First-principles data

Formula & Space group & System & measured & Method & Remark & Result \\
\hline
AlTaO4 & P-421m & (101) surface & - & DFT-r2SCAN & - & adsorption energy of intact H2 (r²SCAN) -0.23 eV \\
RbSc3O5 & Pnma & - & - & DFT-r2SCAN & - & mass density 3.97 g/cm^3; atomisation energy per atom 6.47 eV atom⁻¹ \\
TlHf23TaSi7O64 & Cm & - & - & a learned potential, on a structure that the potential relaxed and DFT didn't & - & MLIP-relaxed volume (no DFT relaxation) 10.56 Å³ per atom; MLFF formation energy E_form of the MLFF-optimised structure without DFT re-optimisation -3.589 eV atom⁻¹; ΔE_MLIP vs. competing phases (MLIP-relaxed, not DFT-relaxed) 71 meV per atom \\
TaNbC & Pmc2_1 & - & - & DFT-r2SCAN & - & formation energy per atom -0.64 eV atom⁻¹ \\
Be4TeSe3 & Pmm2 & (011) surface & - & r2SCAN+rVV10 & - & surface formation energy 0.94 J/m^2 \\
Na8Ta2WSe12 & Cc & - & - & DFT-HSE06 & - & calculated direct gap E_g^dir 1.90 eV \\
2H-tantalum(IV) selenide & P6_3/mmc & - & density 8.669 g/cm³ (2H) & r2SCAN+rVV10 & - & mass density 8.43 g/cm^3 \\
TaVO5 & Pnma & - & - & G0W0 from r2SCAN & - & minimum direct G0W0 band gap (r2SCAN starting point) 4.36 eV; G₀W₀/r²SCAN gap difference E_g(direct) − E_g(fundamental) 0.09 eV \\
CdAl3SnAs5 & P2_1 & - & - & r2SCAN+rVV10 & - & compression modulus 69 GPa \\
Lu3Hf2N5 & R-3m & - & - & DFT-r2SCAN & - & formation energy per atom -2.04 eV atom⁻¹ \\
RbNaNi2Rh2AlSi3 & P4mm & - & - & r2SCAN+rVV10 & - & shear modulus G 24 GPa; Young's modulus (Y) 61 GPa \\
hR24-WB3 & R-3m & - & - & DFT-PBEsol & - & formation energy per atom -0.33 eV atom⁻¹ \\
NaSr3O3F & I-43m & - & - & DFT-PBEsol & - & volume 16.2 Å³ per atom \\
GeF4 & Cmce & - & - & DFT-r2SCAN & - & net magnetic moment μ 0.00 Bohr magnetons per atom \\
Bi3SeBr7 & P3m1 & lead replacing bismuth (Pb_Bi) & - & r2SCAN+rVV10, against HSE06's band edges & - & acceptor level position above E_v 0.95 eV; depth of the defect's deepest level from the nearer band edge 0.95 eV; photon energy at the acceptor emission maximum 1.36 eV; classical carrier capture barrier ΔE_b 0.79 eV \\
HgGa2Se2 & R-3m & - & - & vdW-DF3-opt2 & - & formation energy per atom -0.42 eV atom⁻¹ \\
Hf4CN & R-3m & (10-11) slab & - & DFT-r2SCAN & - & surface formation energy 2.37 J/m^2 \\
Na2Y4SnSe2S6 & C2/m & - & - & DFT-r2SCAN & - & mass density 3.87 g/cm^3; energy above the lowest-energy combination of other phases 55 meV per atom; atomisation energy per atom 4.91 eV atom⁻¹ \\
PdBi & P6_3/mmc & (21-30) slab & - & r2SCAN+rVV10 & - & electron work function 4.39 eV \\
KYO2 & R-3m & - & - & LAK & - & formation energy per atom -3.02 eV atom⁻¹ \\
HfNi14Al & P4/mmm & (101) slab & - & DFT-r2SCAN & on the HfNi7 side of (101), N next to Hf, H to Ni & r2SCAN dissociative adsorption energy of NH3 (adjacent fragments) -1.59 eV \\
Cs2PdSi5S12 & I4/mcm & - & - & DFT-HSE06 & - & calculated direct gap E_g^dir 3.23 eV \\
ordered AlSb0.25As0.75 & P-43m & - & - & r2SCANh & - & volume 24.3 Å³ per atom \\
NaSc2Nb4Co & P4/nmm & - & - & DFT-r2SCAN & - & mass density 5.54 g/cm^3; energy above the lowest-energy combination of other phases 69 meV per atom; atomisation energy per atom 4.95 eV atom⁻¹; electronic density of states at the Fermi level N(E_F) 0.85 per eV per atom \\